* MnAlTe$_{4}$ (space group P2/m), freestanding sheet, 2L: rev-vdW-DF2+SOC (remark: doubtful) mean density of states in a window of roughly ±0.2 eV centred on E$_{F}$ 0.454 states/eV per atom
* IrPt (space group P4/nmm), (100) slab, 8.2 Å thick film: DFT-PBEsol mean density of states in a window of roughly ±0.2 eV centred on E$_{F}$ 1.492 states/eV per atom
* YScSe2 (space group R3m), (11-20) surface, 5.7 Å film: DFT-r2SCAN mean density of states in a window of roughly ±0.2 eV centred on E$_{F}$ 0.627 states/eV per atom
* AuAg$_{2}$ (space group Immm), (100) slab, 8.5 Å thick film: WC (remark: doubtful) mean density of states in a window of roughly ±0.2 eV centred on E$_{F}$ 0.299 states/eV per atom
* PdNi$_{4}$ (space group C2/m): rMS-RPBEl mean density of states in a window of roughly ±0.2 eV centred on E$_{F}$ 1.250 states/eV per atom, electron spin polarization in an energy window around E$_{F}$ -76.20 %, maximum local spin moment 0.774 μ_B
* Mg$_{3}$Ga$_{2}$Al (space group Ibam), (010) slab, 14.2 Å thick film: DFT (LDA) (remark: doubtful) mean density of states in a window of roughly ±0.2 eV centred on E$_{F}$ 0.341 states/eV per atom
* HfPd$_{4}$Al$_{3}$ (space group R$\bar{3}$m), (11$\bar{2}$0) slab, 4.4 Å thick film: DFT-HSE06 mean density of states in a window of roughly ±0.2 eV centred on E$_{F}$ 0.464 states/eV per atom
* YbTl3, (111) film, about 8 Å thick, with In for the outermost Tl: DFT-PBEsol (remark: doubtful) mean density of states in a window of roughly ±0.2 eV centred on E$_{F}$ 0.680 states/eV per atom
* Fe3Al5 (space group P4/mmm), (110) surface, 4.1 Å film: DFT-HSE06 mean density of states in a window of roughly ±0.2 eV centred on E$_{F}$ 0.256 states/eV per atom, electron spin polarization in an energy window around E$_{F}$ -10.18 %, maximum local spin moment 2.835 μ_B
* SrNi2Si2 (space group I4/mmm), (101) surface, 7.5 Å film: DFT (LDA) mean density of states in a window of roughly ±0.2 eV centred on E$_{F}$ 0.551 states/eV per atom
* VPd$_{3}$ (space group Pm$\bar{3}$m), (111) slab, 8.9 Å thick film: DFT-HSE06 mean density of states in a window of roughly ±0.2 eV centred on E$_{F}$ 0.399 states/eV per atom, electron spin polarization in an energy window around E$_{F}$ 16.01 %, maximum local spin moment 2.306 μ_B
* Zr$_{2}$PdAl (space group P4/mmm): r2SCAN+D3(BJ) mean density of states in a window of roughly ±0.2 eV centred on E$_{F}$ 0.650 states/eV per atom
* Hf$_{2}$TaS$_{4}$Se$_{2}$ (space group C2/m), freestanding sheet, 3L: r2SCAN+D3(BJ) mean density of states in a window of roughly ±0.2 eV centred on E$_{F}$ 0.332 states/eV per atom
* SrScAs (space group P4/nmm), (100) slab, 6.4 Å thick film: DFT-PBEsol mean density of states in a window of roughly ±0.2 eV centred on E$_{F}$ 0.854 states/eV per atom
* Ti$_{2}$MoGe$_{6}$ (space group C222): DFT-r2SCAN mean density of states in a window of roughly ±0.2 eV centred on E$_{F}$ 0.311 states/eV per atom
* Ca$_{2}$PtAu (space group P4/mmm), (110) slab, 9.9 Å thick film: DFT-HSE06 (remark: doubtful) mean density of states in a window of roughly ±0.2 eV centred on E$_{F}$ 0.378 states/eV per atom
* ZrTiSn, (001)-oriented film, thickness ≈ 8 Å, indices referred to the ordered cell, Ga substituted for the outermost Sn: PBEsol+SOC mean density of states in a window of roughly ±0.2 eV centred on E$_{F}$ 1.226 states/eV per atom, maximum local spin moment 0.553 μ_B, largest absolute orbital contribution to an atom's magnetic moment 0.010 μ_B
* Ru$_{2}$PtCuAl$_{2}$ (space group Cmmm): r2SCAN+D3(BJ)-ATM+SOC mean density of states in a window of roughly ±0.2 eV centred on E$_{F}$ 0.784 states/eV per atom
* Au$_{5}$Cu$_{4}$Ge (space group P4/mmm), (101) slab, 6.1 Å thick film: DFT-PBEsol mean density of states in a window of roughly ±0.2 eV centred on E$_{F}$ 0.383 states/eV per atom
* NiAg$_{2}$Zn$_{5}$ (space group I4/mmm), (100) slab, 6.0 Å thick film: DFT-PBEsol (remark: doubtful) mean density of states in a window of roughly ±0.2 eV centred on E$_{F}$ 0.394 states/eV per atom
* Ta$_{4}$AuSiC$_{2}$ (space group P$\bar{6}$m2), (11$\bar{2}$0) slab, 6.3 Å thick film: DFT-PBEsol mean density of states in a window of roughly ±0.2 eV centred on E$_{F}$ 0.502 states/eV per atom
* Pt$_{2}$Ag, (11$\bar{2}$0)-oriented film, ~12 Å slab cut parallel to the {110} planes of the cubic parent structure: DFT-HSE06 mean density of states in a window of roughly ±0.2 eV centred on E$_{F}$ 0.708 states/eV per atom
* CaLaSi$_{2}$ (space group Cmcm), (001) slab, 16.4 Å thick film: DFT-r2SCAN mean density of states in a window of roughly ±0.2 eV centred on E$_{F}$ 0.471 states/eV per atom
* Co2Cu5 (space group Immm), (100) surface, 4.9 Å film: DFT-PBEsol (remark: doubtful) mean density of states in a window of roughly ±0.2 eV centred on E$_{F}$ 0.905 states/eV per atom, electron spin polarization in an energy window around E$_{F}$ -61.25 %